| compound | space group | case | theory | result |
|---|---|---|---|---|
| RbLiRhF6 | #149 | - | SevenNet-0+D3(BJ) (machine-learned potential) | polycrystalline shear modulus in the Voigt-Reuss-Hill approximation 10.95 GPa; Hill Young's modulus EH 29.17 GPa; second-order elastic constant C11 44.10 GPa; second-order elastic constant C12 24.36 GPa; second-order elastic constant C13 20.00 GPa; second-order elastic constant C33 43.18 GPa |
| WB4 (tungsten tetraboride) | #194 | neutral vacancy on the W sublattice, 40 atoms per supercell | DFT (PBEsol) | DOS within ~0.4 eV of EF 0.212 states/eV per atom |